First-principles data

Q: What does PBEsol give for Ga5As4Sb [R3m] (at 6 GPa)?
A: The cell volume per atom is 22.0 Å3/atom.

Q: What does HISS give for C2 Hf4 P1 Sb1 [P-6m2, no. 187]?
A: The cell volume per atom is 16.1 Å3/atom.

Task: estimate the PBEsol result for Pd1 Y1 Zn4 [R3m, no. 160].
Answer: cell volume per atom 16.2 Å3/atom

Q: What does r2SCAN+rVV10 give for Pt1 Se6 Sn1 Ti1 [P312, no. 149] (P = 6 GPa)?
A: The cell volume per atom is 21.2 Å3/atom.

Q: What does PBEsol+SOC give for Al1 B1 P1 Sb1 [P3m1, no. 156] (+2% (0001) biaxial strain)?
A: The cell volume per atom is 20.0 Å3/atom.

Task: estimate the r2SCAN+SOC result for Fr2 H6 Pd1 [Fm-3m, no. 225].
Answer: cell volume per atom 21.3 Å3/atom

Q: What does B3PW91 give for Ga1 O1 P1 S3 [P1, no. 1]?
A: The cell volume per atom is 21.7 Å3/atom.

Task: estimate the LDA result for N2 Sr1 Ti1 [P4/nmm, no. 129].
Answer: cell volume per atom 13.9 Å3/atom